Na4HCl3 in No. 221 | DFT (PBEsol) | bulk modulus 25 GPa
ScGaAlN3 in No. 156 | PET-OMAD-S (machine-learned potential) | bulk modulus 225 GPa
Sc4CuAu3 in No. 229 | PET-MAD-S 1.6 (machine-learned potential) | bulk modulus 99 GPa
MgGeO2 in No. 166 | SevenNet-0 (machine-learned potential) | bulk modulus 136 GPa